crystal & space group & system & method & remark & result & expt. \\
\hline
GaAl$_{3}$Ir$_{2}$Zr$_{2}$ & Cm & (010) in-plane biaxial strain of +2% & DFT-LDA & - & density of states within about 0.2 eV of the Fermi level 0.457 states/eV per atom & - \\
TiGeO$_{4}$ & Cm & - & G0W0+BSE & - & binding energy of the lowest direct exciton 0.834 eV; energy of the lowest bright exciton 4.390 eV; refractive index at 589 nm with excitons 2.097 & - \\
Ir$_{3}$Co$_{3}$Cr$_{2}$ & Fmmm & ε_[100] = +0.75%, uniaxial & SevenNet-l3i5 (machine-learned potential) & - & volume 12.4 Å³ per atom & - \\
BaPt2P & I41/amd & - & HSE06 hybrid DFT & - & calculated band gap 0.00 eV & - \\
Ga$_{3}$Ru$_{2}$La$_{3}$ & C2/m & - & PET-OMat-S (machine-learned potential) & - & shear modulus (Hill average) 27.50 GPa; Young's modulus (Hill average) 71.87 GPa; Poisson's ratio (Hill average) 0.307; longitudinal speed of sound in a polycrystal 3.689 km/s; transverse speed of sound in a polycrystal 1.948 km/s; elastic Debye temperature 225.7 K & - \\
CuZn$_{7}$ & Fmmm & (010) in-plane biaxial strain of -4.5% & DFT-LDA & - & calculated band gap 0.00 eV & - \\
Al$_{4}$Cu$_{2}$Co & C2/m & - & r2SCAN+rVV10 & - & density of states within about 0.2 eV of the Fermi level 0.454 states/eV per atom & - \\
Bi$_{2}$ZnCdLa$_{2}$O$_{2}$ & P$\bar{4}$m2 & - & GGA-PBEsol & - & volume 22.3 Å³ per atom & - \\
PrAgAl$_3$ & I4mm & biaxially strained by +1.5% in the (100) plane & PBEsol+U & - & net magnetic moment 0.41 μB per atom & - \\
chalcopyrite copper gallium sulfide & - & - & DFT-LDA & - & mean electron effective mass 0.12 electron masses & electron mass 0.13 m_e (phase-shift-difference) \\
TiH$_{4}$ & C2/c & 2 GPa & r2SCAN+D3(BJ) & - & density 2.761 g/cm³; mean distance to the nearest neighbour 1.799 Å; mean distance from the Ti site to its 4 nearest neighbours 1.786 Å & - \\
C$_{14}$H$_{12}$Cl$_{6}$Si$_{2}$ & P$\bar{1}$ & (001) in-plane biaxial strain of +1% & HSE06+D3 & - & calculated band gap 5.23 eV & - \\
InVHf$_{2}$ & P4/mmm & - & r2SCAN meta-GGA & - & formation energy -0.12 eV per atom & - \\
In$_{4}$AgCu$_{2}$ & R$\bar{3}$m & - & HISS & - & density of states within about 0.2 eV of the Fermi level 0.314 states/eV per atom & - \\
CuPtNiTi & Pmmm & 6 GPa & r2SCAN+SOC & - & density of states within about 0.2 eV of the Fermi level 0.983 states/eV per atom; mean Fermi velocity 2.183 10⁵ m/s & - \\
Cu$_{4}$Zn$_{2}$Pt & R3m & - & PET-OMat-S (machine-learned potential) & - & shear modulus (Hill average) 37.87 GPa; Young's modulus (Hill average) 103.4 GPa; elastic constant C11 194.2 GPa; elastic constant C12 101.0 GPa; elastic constant C13 93.14 GPa; elastic constant C33 191.6 GPa & - \\
C6H8N2O2Te & P21/c & - & rVV10 & - & density 2.256 g/cm³; mean distance to the nearest neighbour 1.220 Å; lattice constant a 7.906 Å; lattice constant b 12.88 Å; lattice constant c 7.984 Å; β of the conventional cell 104.0 ° & - \\
GeH$_{3}$F$_{2}$NOS & P$\bar{1}$ & 0.5 GPa & vdW-DF3-opt1 & - & calculated band gap 5.29 eV & - \\
Co2AlPb2 & P-3m1 & - & MACE-MPA-0 (machine-learned potential) & - & bulk modulus 38 GPa & - \\
Nb$_{2}$V$_{3}$ & R$\bar{3}$m & - & BEEF-vdW & - & density of states within about 0.2 eV of the Fermi level 1.757 states/eV per atom & - \\
ordered Hf$_{0.5}$Ti$_{0.5}$Cr$_{2}$ & Pmma & ε_[100] = -1.5%, uniaxial & r2SCAN meta-GGA & - & volume 13.9 Å³ per atom & - \\
Mn2Fe3Al4 & P-3m1 & at 12 GPa & GGA-PBEsol & - & net magnetic moment 0.64 μB per atom & - \\
C15H7Cl2N4O2 & P21/c & at 2 GPa & rVV10 & doubtful: the gap is so narrow that the bands may be inverted & mean electron effective mass 0.65 electron masses & - \\
C$_{7}$H$_{6}$FN$_{3}$O$_{4}$S$_{2}$ & P1 & - & B1WC & - & calculated smallest direct gap 4.740 eV & - \\